DFT results

ThIr2Ge2 [P4/nmm]
functional: linear response in PBEsol, with spin-orbit coupling
electron-phonon coupling λ, with spin-orbit coupling: 0.55